## clean RuAl(110) surface, I atom (in I3Ti; bonded to Ti, and to 2 Ru of the surface; one of 2 alike) of reacted TiI4 (split into I3Ti (on Al and Ru) and I (on Al and Ru)), at a coverage of 1.00/nm²
PBEsol ΔSCF on r2SCAN+rVV10 geometries results
remark: not checked against measurements; other products may be lower
core-level I 3d5/2 binding-energy shift (relative to I bonded to Ti in gaseous titanium tetraiodide, after adding the adsorbate-free surface's work function): -1.54 eV

## Ir(111) surface with a 1/4 ML (2×2) oxygen overlayer in fcc hollow sites, I atom (bonded to 3 Ir of the surface) of reacted HfI4 (split into HfI3 (on Ir and O) and I (on Ir)), at a coverage of 0.98/nm²
RPBE ΔSCF on r2SCAN+rVV10 geometries results
remark: not checked against measurements; other products may be lower
I 3d5/2 BE shift (after adding the work function of the surface without adsorbates, reference: I attached to Hf in HfI4 vapor): -0.94 eV

## pristine copper (111) substrate, I atom (bonded to 3 Cu of the surface; one of 4 alike) of reacted SnI4 (split into I2Sn (on Cu) and 2 × I (on Cu)), at a coverage of 1.14/nm²
r2SCAN ΔSCF on r2SCAN+rVV10 geometries results
remark: not checked against measurements; other products may be lower
I 3d5/2 BE shift (after adding the work function of the surface without adsorbates, reference: I attached to Sn in SnI4 vapor): -2.09 eV
initial-state contribution to the I 3d5/2 core-level shift relative to I bonded to Sn in gas-phase SnI4, with the work function of the adsorbate-free surface added: 0.32 eV
I 3d5/2 BE shift due to final-state effects, referenced to I bound to Sn in SnI4 vapor (WF of the adsorbate-free surface added to the BE): -2.41 eV

## clean NiAl(110) surface, I atom (bonded to Ti, and to Ni of the surface; one of 2 alike) of intact adsorbed TiI4, at a coverage of 1.08/nm²
RPBE ΔSCF on r2SCAN+rVV10 geometries results
remark: not checked against measurements; at best metastable, as a reacted form is lower
core-level I 3d5/2 binding-energy shift (relative to I bonded to Ti in gaseous titanium tetraiodide, after adding the adsorbate-free surface's work function): -1.76 eV

## (2×2)-O/Ru(0001) (0.25 ML, hcp hollow), I atom (bonded to Hf, and to Ru of the surface) of intact adsorbed HfI4, at a coverage of 0.99/nm²
PBEsol ΔSCF on r2SCAN+rVV10 geometries results
remark: not checked against measurements; partly dissociated, with a bond stretched by over 18%; a bond of the surface opens
I 3d5/2 BE shift (after adding the work function of the surface without adsorbates, reference: I attached to Hf in HfI4 vapor): -1.44 eV

## β-Si3N4(0001) slab terminated by 6.0 NH2 and 6.0 NH per square nanometer of surface, I atom (no bond to the surface; accepting 3 H bonds from N) of reacted HI (split into I (with no bond to the surface) and H (on N)), at a coverage of 0.67/nm²
PBEsol ΔSCF on r2SCAN+rVV10 geometries results
remark: not checked against measurements; other products may be lower
I 3d5/2 binding energy shift relative to I bonded to H in gas-phase HI: -5.63 eV

## bare Si(100) in the p(2×2) buckled-dimer reconstruction, I atom (bonded to Si, and to Si of the surface) of intact adsorbed SiH2I2, at a coverage of 0.85/nm²
r2SCAN ΔSCF on r2SCAN+rVV10 geometries results
remark: not checked against measurements; at best metastable, as a reacted form is lower
I 3d5/2 binding energy shift relative to I bonded to Si in gas-phase SiH2I2: -0.60 eV
initial-state contribution to the I 3d5/2 core-level shift relative to I bonded to Si in gas-phase SiH2I2: 1.56 eV
final-state contribution to the I 3d5/2 core-level shift relative to I bonded to Si in gas-phase SiH2I2: -2.16 eV

## α-cristobalite SiO2(101) surface with 4.9 single silanol groups per nm², I atom (in HHfI2S; bonded to Hf; one of 2 alike) of the adsorbed product of the step O-HfI3* + H2S → O-HfI2(SH)* + HI (earlier: HfI4 binds at O-H and loses I as HI), at a coverage of 0.61/nm²
r2SCAN ΔSCF on r2SCAN+rVV10 geometries results
remark: not checked against measurements; the product may have lower forms
I 3d5/2 binding energy shift relative to I bonded to Hf in gas-phase HfI4: -1.11 eV
initial-state contribution to the I 3d5/2 core-level shift relative to I bonded to Hf in gas-phase HfI4: -0.66 eV
final-state contribution to the I 3d5/2 core-level shift relative to I bonded to Hf in gas-phase HfI4: -0.45 eV

## hydroxylated m-HfO2(-111) with terminal and bridging OH coverages of 2.3 and 2.3 nm⁻², I atom (bonded to Hf of the surface; accepting an H bond from O) of reacted HI (split into I (on Hf) and H (on O)), at a coverage of 0.76/nm²
PBEsol ΔSCF on r2SCAN+rVV10 geometries results
remark: not checked against measurements; other products may be lower
I 3d5/2 binding energy shift relative to I bonded to H in gas-phase HI: -3.83 eV

## bare α-Al2O3(0001), I atom (bonded to Si) of intact adsorbed SiH2I2, coverage 0.73 per nm²
HSE06 ΔSCF on r2SCAN+rVV10 geometries results
remark: not checked against measurements; at best metastable, as a reacted form is lower
I 3d5/2 binding energy shift relative to I bonded to Si in gas-phase SiH2I2: -1.35 eV

## amorphous InGaZnO4 with 6.9 OH per nm², I atom (bonded to In of the surface; accepting 2 H bonds from O) of reacted SiH2I2 (split into SiH2 (on O), I (on Zn) and I (on In)), coverage 0.86 per nm²
r2SCAN ΔSCF on r2SCAN+rVV10 geometries results
remark: not checked against measurements; one small patch, and a learned potential made the glass; the surface is metastable, as it has a lower form; other products may be lower
I 3d5/2 binding energy shift relative to I bonded to Si in gas-phase SiH2I2: -2.16 eV
initial-state contribution to the I 3d5/2 core-level shift relative to I bonded to Si in gas-phase SiH2I2: -0.86 eV
final-state contribution to the I 3d5/2 core-level shift relative to I bonded to Si in gas-phase SiH2I2: -1.30 eV

## p(2×1)-O/Mo(110) (0.5 ML, threefold hollow), I atom (bonded to Hf, and to 2 Mo of the surface) of intact adsorbed HfI4, at a coverage of 0.89/nm²
PBEsol ΔSCF on r2SCAN+rVV10 geometries results
remark: not checked against measurements
I 3d5/2 BE shift (after adding the work function of the surface without adsorbates, reference: I attached to Hf in HfI4 vapor): -1.55 eV